Within DFT-r2SCAN, ZnAl2Te4 in P-42m (remark: signs depend on the cell's orientation) is found to have a second-order nonlinear coefficient d$_{14}$ of 37.2 pm/V.

In$_4$Sn$_3$O$_{12}$ in P1 was studied in DFT-r2SCAN (remark: signs depend on the cell's orientation), where its second-order nonlinear coefficient d$_{22}$ equals 1.37 pm/V, its second-order nonlinear coefficient d$_{12}$ equals 1.01 pm/V, its second-order nonlinear coefficient d$_{33}$ equals 0.55 pm/V, its second-order nonlinear coefficient d$_{14}$ equals -0.32 pm/V, its second-order nonlinear coefficient d$_{31}$ equals 0.20 pm/V and its second-order nonlinear coefficient d$_{16}$ equals 0.17 pm/V.

Ca$_4$AsPO in I4mm was studied in DFT-r2SCAN (remark: signs depend on the cell's orientation), where its second-order nonlinear coefficient d$_{33}$ equals 1.97 pm/V and its second-order nonlinear coefficient d$_{31}$ equals -0.92 pm/V.

Within DFT-r2SCAN, LiNbO3-type magnesium metatitanate in R3c (remark: signs depend on the cell's orientation) is found to have a second-order nonlinear coefficient d$_{33}$ of -22.2 pm/V, a second-order nonlinear coefficient d$_{31}$ of -4.11 pm/V and a second-order nonlinear coefficient d$_{22}$ of 2.79 pm/V.

Ag$_2$MgTiSe$_4$ in I-4 was studied in DFT-r2SCAN (remark: signs depend on the cell's orientation), where its second-order nonlinear coefficient d$_{14}$ equals 68.0 pm/V and its second-order nonlinear coefficient d$_{31}$ equals -23.9 pm/V.

Within DFT-r2SCAN, Mg$_2$ZnWN$_4$ in I-42m (remark: signs depend on the cell's orientation) is found to have a second-order nonlinear coefficient d$_{14}$ of -7.70 pm/V.

Within DFT-r2SCAN, MgSnP2 in I-42d (remark: signs depend on the cell's orientation) is found to have a second-order nonlinear coefficient d$_{14}$ of 56.7 pm/V.

Within DFT-r2SCAN, Mg$_3$Si$_4$O$_{10}$(O$_2$) in Cc (remark: signs depend on the cell's orientation) is found to have a second-order nonlinear coefficient d$_{33}$ of -0.01 pm/V, a second-order nonlinear coefficient d$_{12}$ of 0.00 pm/V, a second-order nonlinear coefficient d$_{11}$ of 0.00 pm/V, a second-order nonlinear coefficient d$_{13}$ of 0.00 pm/V, a second-order nonlinear coefficient d$_{32}$ of 0.00 pm/V and a second-order nonlinear coefficient d$_{31}$ of 0.00 pm/V.

ordered HgGe$_{0.5}$Si$_{0.5}$P$_2$ in I-4 was studied in DFT-r2SCAN (remark: signs depend on the cell's orientation), where its second-order nonlinear coefficient d$_{14}$ equals 186 pm/V and its second-order nonlinear coefficient d$_{31}$ equals -19.7 pm/V.

ordered ZnSe$_{0.75}$S$_{0.25}$ in P-43m was studied in DFT-r2SCAN (remark: signs depend on the cell's orientation), where its second-order nonlinear coefficient d$_{14}$ equals -18.7 pm/V.

Within DFT-r2SCAN, SrAg$_2$GeS$_4$ in I222 (remark: signs depend on the cell's orientation) is found to have a second-order nonlinear coefficient d$_{14}$ of 6.35 pm/V.

SrBi4S7 in Cm was studied in DFT-r2SCAN (remark: signs depend on the cell's orientation), where its second-order nonlinear coefficient d$_{11}$ equals -44.9 pm/V, its second-order nonlinear coefficient d$_{12}$ equals -42.4 pm/V, its second-order nonlinear coefficient d$_{13}$ equals -34.1 pm/V, its second-order nonlinear coefficient d$_{31}$ equals 20.9 pm/V, its second-order nonlinear coefficient d$_{32}$ equals 19.2 pm/V and its second-order nonlinear coefficient d$_{33}$ equals 12.5 pm/V.

Within DFT-r2SCAN, BaGeSi3O9 in P-6c2 (remark: signs depend on the cell's orientation) is found to have a second-order nonlinear coefficient d$_{22}$ of 0.53 pm/V.

Ag$_2$MgSiSe$_3$S in Cm was studied in DFT-r2SCAN (remark: signs depend on the cell's orientation), where its second-order nonlinear coefficient d$_{32}$ equals 7.89 pm/V, its second-order nonlinear coefficient d$_{31}$ equals -6.44 pm/V, its second-order nonlinear coefficient d$_{13}$ equals -2.84 pm/V, its second-order nonlinear coefficient d$_{11}$ equals 2.51 pm/V, its second-order nonlinear coefficient d$_{12}$ equals -1.23 pm/V and its second-order nonlinear coefficient d$_{33}$ equals -0.57 pm/V.

Within DFT-r2SCAN, Mo$_3$Se$_2$S$_4$ in P3m1 (remark: signs depend on the cell's orientation) is found to have a second-order nonlinear coefficient d$_{33}$ of -8.39 pm/V, a second-order nonlinear coefficient d$_{31}$ of 3.60 pm/V and a second-order nonlinear coefficient d$_{22}$ of 2.46 pm/V.

Cu$_2$InBS$_4$ in I-4 was studied in DFT-r2SCAN (remark: signs depend on the cell's orientation), where its second-order nonlinear coefficient d$_{31}$ equals -49.7 pm/V and its second-order nonlinear coefficient d$_{14}$ equals -0.61 pm/V.

Within DFT-r2SCAN, LaYCu2O2Se2 in P4mm (remark: signs depend on the cell's orientation) is found to have a second-order nonlinear coefficient d$_{31}$ of -4.42 pm/V and a second-order nonlinear coefficient d$_{33}$ of -0.65 pm/V.

Within DFT-r2SCAN, Zn$_3$BeS$_4$ in R3m (remark: signs depend on the cell's orientation) is found to have a second-order nonlinear coefficient d$_{33}$ of -8.86 pm/V, a second-order nonlinear coefficient d$_{22}$ of -5.73 pm/V and a second-order nonlinear coefficient d$_{31}$ of 3.99 pm/V.

Within DFT-r2SCAN, BeCdSn$_2$P$_4$ in I-4 (remark: signs depend on the cell's orientation) is found to have a second-order nonlinear coefficient d$_{14}$ of -57.3 pm/V and a second-order nonlinear coefficient d$_{31}$ of -22.3 pm/V.

Within DFT-r2SCAN, Na$_3$NpO$_4$(OH)$_2$ in Fdd2 (remark: signs depend on the cell's orientation) is found to have a second-order nonlinear coefficient d$_{32}$ of -1.50 pm/V, a second-order nonlinear coefficient d$_{31}$ of -0.69 pm/V and a second-order nonlinear coefficient d$_{33}$ of 0.58 pm/V.

Within DFT-r2SCAN, MgInAlSe$_4$ in I-4 (remark: signs depend on the cell's orientation) is found to have a second-order nonlinear coefficient d$_{14}$ of 18.1 pm/V and a second-order nonlinear coefficient d$_{31}$ of 1.56 pm/V.

Within DFT-r2SCAN, CdBeO$_2$ in I-42d (remark: signs depend on the cell's orientation) is found to have a second-order nonlinear coefficient d$_{14}$ of -4.05 pm/V.

BaSn$_3$O$_4$ in P-62c was studied in DFT-r2SCAN (remark: signs depend on the cell's orientation), where its second-order nonlinear coefficient d$_{11}$ equals -1.54 pm/V.

defect chalcopyrite HgAl2Se4 in I-4 was studied in DFT-r2SCAN (remark: signs depend on the cell's orientation), where its second-order nonlinear coefficient d$_{14}$ equals 30.7 pm/V and its second-order nonlinear coefficient d$_{31}$ equals -7.66 pm/V.